| Compound | Case | Functional | Minimum Ti-Rh internuclear distance [Å] | Bader partial charge on the Ti solute [e] | Solute-induced expansion normal to the boundary (relative to the clean boundary) [Å] |
|---|---|---|---|---|---|
| fcc Rh Σ9 (221)[1-10] symmetrical tilt grain boundary containing Ti | dopant on Rh site, 2.31 dopant atoms/nm² | r2SCAN | 2.61 | 1.57 | 0.01 |